Computed values

We ran MACE-MPA-0 (machine-learned potential) on Ga replacing Al (GaAl) in Ta$_{2}$MoAlN$_{2}$ [P4/nmm, tetragonal] (1/8 substitution) and found that its substitutional energy is 0.82 eV.
We ran r2SCAN on Sb replacing S (SbS) in titanium(III) sulfide [R$\bar{3}$, rhombohedral] (1/18 substitution) and found that its density of electronic states g(E) within roughly 0.4 eV on either side of the Fermi level is 0.601 states/eV per atom.
When In replacing Mg (InMg) in antiperovskite MgCo$_{3}$C (In doping level: 12.5%) is calculated with HSE06 (remark: doubtful: the cells may be in different spin or electronic states, so their differences needn't come from the stated change), the density of electronic states g(E) within roughly 0.4 eV on either side of the Fermi level is 0.378 states/eV per atom, the DOS spin polarization near E$_{F}$ is -34.86 %, the total magnetic moment per cell is 37.21 μB and the largest atomic spin magnetic moment is 1.724 μB.
When the TaW$_{2}$MoP$_{4}$ (11$\bar{2}$0) surface [P$\bar{6}$m2, hexagonal] (4.8 Å slab) is calculated with optB88-vdW (remark: doubtful: it includes the strain energy of another functional's geometry), the surface energy γ is 2.34 J m-2.
We ran PBEsol on Sc$_{2}$Pd$_{2}$Pt$_{2}$Zn$_{3}$ [Cm, monoclinic] and found that its reflectivity R(λ = 589 nm) is 55.37 %, its refractive index at a wavelength of 589 nm is 2.600, its optical constant k at λ = 589 nm is 3.216, its refractive index at a wavelength of 193 nm is 1.493 and its optical constant k at λ = 193 nm is 2.199.
When Co$_{5}$Pd$_{3}$ [R3m, rhombohedral] is calculated with MACE-MPA-0 (machine-learned potential), the atomic volume is 12.8 Å³/atom.
We ran r2SCAN-L on a neutral Ta vacancy (VTa) in TaNb$_{2}$N$_{3}$ [Imm2, orthorhombic] (24 atoms per supercell, pure elements as reference) (remark: doubtful: it includes the strain energy of another functional's geometry) and found that its defect formation enthalpy ΔH$_{f}$ is 3.73 eV.
We ran r2SCAN on P replacing C (PC) (site 1 of 2) in Nb$_{4}$AlC$_{3}$ [P6$_{3}$/mmc, hexagonal] (P doping level: 16.7%) and found that its density of electronic states g(E) within roughly 0.4 eV on either side of the Fermi level is 0.407 states/eV per atom.
We ran r2SCAN on a neutral Ta vacancy (VTa) in TaFePt$_{2}$ [I4/mmm, tetragonal] (36 atoms per supercell) and found that its density of electronic states g(E) within roughly 0.4 eV on either side of the Fermi level is 0.472 states/eV per atom, its DOS spin polarization near E$_{F}$ is -34.49 %, its total magnetic moment per cell is 24.96 μB and its largest atomic spin magnetic moment is 3.106 μB.
We ran PET-OMat-S (machine-learned potential) on a neutral Hf vacancy in HfCrFeAl [F-43m] (32-atom cell, from the pure elements) and found that its defect formation enthalpy ΔH$_{f}$ is 1.77 eV.
When Ni$_{6}$InGa [P4/mmm, tetragonal] is calculated with BEEF-vdW, the net magnetic moment μ is 0.18 μB/atom.
When a neutral Ni vacancy (VNi) (next to 4 Cu and 8 Ni) in Ni$_{3}$Cu$_{4}$ [I4/mmm, tetragonal] (35 atoms per supercell) is calculated with r2SCAN (remark: doubtful), the DOS spin polarization near E$_{F}$ is -39.19 % and the total magnetic moment per cell is 6.111 μB.
We ran r2SCAN+SOC on the Sc$_{4}$ZrRh$_{5}$ (101) surface [P4/mmm, tetragonal] (12.4 Å slab) and found that its work function φ is 3.49 eV.
When the NaBeP (100) surface [P4/nmm, tetragonal] (9.4 Å slab) is calculated with N12-SX, the calculated smallest direct gap is 1.930 eV.
When a (100) film of CaRuP (about 12 Å thick (on the ordered crystal's own axes), with Mg for the outermost Ca) is calculated with HSE12, the calculated band gap is 0.00 eV.
When the neutral Na self-interstitial (Na$_{i}$) in NaSr$_{4}$B$_{3}$N$_{6}$ [Im$\bar{3}$m, cubic] (28 atoms per supercell) is calculated with r2SCAN, the largest host-atom relaxation distance is 0.338 Å.
When Ge substituting for C in Sc2C [P-3m1] (11.1% Ge) is calculated with SG4, the density of electronic states g(E) within roughly 0.4 eV on either side of the Fermi level is 0.860 states/eV per atom.
We ran HSE06 on the V$_{2}$CGe MAX phase (11$\bar{2}$0) surface (5.9 Å slab) and found that its work function φ is 4.13 eV.
We ran PBEsol on GaAl$_{2}$B$_{2}$P$_{2}$N$_{3}$ [Cm, monoclinic] and found that its formation energy from the elements is -0.48 eV/atom.
When BaPdO$_{3}$ [C2/m, monoclinic] is calculated with PBEsol, the atomic volume is 14.6 Å³/atom.
When Zr$_{3}$Ti$_{2}$S$_{10}$ [C2/m, monoclinic] is calculated with MACE-MPA-0+D3(BJ) (machine-learned potential), the formation energy from the elements is -1.52 eV/atom.
We ran PBEsol on Cd$_{3}$S$_{2}$Te [Cm, monoclinic] and found that its calculated largest energy gap near the Fermi level is 0.471 eV and its calculated HOMO-LUMO energy gap ΔE$_{HL}$ is 0.471 eV.
We ran r2SCAN+SOC on the PtCuAl (11$\bar{2}$0) surface [P$\bar{3}$m1, trigonal] (8.5 Å slab) and found that its density of electronic states g(E) within roughly 0.2 eV on either side of the Fermi level is 0.341 states/eV per atom.
When a neutral Sb interstitial in In3GaSb4 [Pmm2] (32-atom cell, from the pure elements) is calculated with vdW-DF-cx (remark: doubtful: it includes the strain energy of another functional's geometry), the defect formation enthalpy ΔH$_{f}$ is 2.67 eV.
We ran r2SCAN on Ti substituting for Hf in Hf4Co7Ge6 [Im-3m] (1 in 8) and found that its substitutional energy is 0.38 eV.
We ran SG4 on the AuSn$_{5}$Sb$_{4}$ (100) surface [I4/mmm, tetragonal] (4.2 Å slab) and found that its calculated band gap is 0.00 eV.
As measured, BaCu2SnSe4 (Ama2) has a band gap of 1.72 eV (orthorhombic). We ran HSE06 on CBTSe [Ama2, orthorhombic] and found that its calculated largest energy gap near the Fermi level is 1.688 eV and its calculated HOMO-LUMO energy gap ΔE$_{HL}$ is 1.688 eV.
When C replacing N (CN) (3-fold site) in hexagonal ditungsten trinitride (1/24 substitution) is calculated with LDA, the density of electronic states g(E) within roughly 0.4 eV on either side of the Fermi level is 0.419 states/eV per atom.
We ran r2SCAN on Be replacing Mg (BeMg) (6-fold site) in Mg$_{2}$PdO$_{4}$ [Imma, orthorhombic] (1/16 substitution) and found that its substitutional energy is 1.45 eV.
When the (10-10) surface of BaRh2In [R-3m] (8.0 Å film) is calculated with HISS, the work function φ is 3.28 eV.
We ran HSE06 on Fr$_{2}$Se [Fm$\bar{3}$m, cubic] and found that its calculated smallest direct gap is 2.667 eV.
When the (110) surface of BaPdP [I41md] (12.4 Å film) is calculated with r2SCAN, the work function φ is 3.04 eV.